Computed values

P at a vacancy trap on the Si sublattice of hexagonal niobium disilicide (P6_222) (P with 5 Nb and 7 Si neighbors) was studied in r²SCAN+rVV10 on rescaled r²SCAN geometries (remark: not checked against measurements), where its binding energy of interstitial P to the vacancy (positive if they attract, without zero-point energy) equals 5.70 eV and its binding energy of interstitial P to the vacancy (positive if they attract, with zero-point energy from r2SCAN) equals 5.71 eV.

P at a vacancy trap on the Ta sublattice of trigonal tantalum heminitride (P-31m) (P coordinated by 5 Ta and 1 N, host N displaced from the lattice sites) was studied in RPBE on rescaled r²SCAN geometries (remark: not checked against measurements; the lowest interstitial has a host atom off its site, which may take a high barrier to reach; in the undisturbed crystal it would dissolve less, bind to vacancies more strongly and perhaps move faster), where its binding energy of interstitial P to the vacancy (positive if they attract, without zero-point energy) equals 2.27 eV and its binding energy of interstitial P to the vacancy (positive if they attract, with zero-point energy from r2SCAN) equals 2.29 eV.

Within DFT (r2SCAN), P at a vacancy trap on the C sublattice of hexagonal tungsten monocarbide (P-6m2) (P with 6 W and 8 C neighbors) (remark: not checked against measurements; the small cell strains the interstitial, raising its energy) is found to have a binding energy of interstitial P to the vacancy (positive if they attract, without zero-point energy) of 7.44 eV and a binding energy of interstitial P to the vacancy (positive if they attract, with zero-point energy) of 7.44 eV.

Within PBEsol on rescaled r²SCAN geometries, P at a vacancy trap on the C sublattice of cubic tantalum monocarbide (Fm-3m) (P adjacent to 6 Ta) (remark: not checked against measurements; the small cell strains the interstitial, raising its energy) is found to have a binding energy of interstitial P to the vacancy (positive if they attract, without zero-point energy) of 5.27 eV and a binding energy of interstitial P to the vacancy (positive if they attract, with zero-point energy from r2SCAN) of 5.27 eV.

P at a vacancy trap on the O sublattice of tetragonal ruthenium oxide (P4_2/mnm) (P coordinated to 3 O, host Ru in off-lattice positions) was studied in RPBE on rescaled r²SCAN geometries (remark: not checked against measurements; run without spin, though r2SCAN would give the crystal moments), where its binding energy of interstitial P to the vacancy (positive if they attract, without zero-point energy) equals 1.65 eV and its binding energy of interstitial P to the vacancy (positive if they attract, with zero-point energy from r2SCAN) equals 1.66 eV.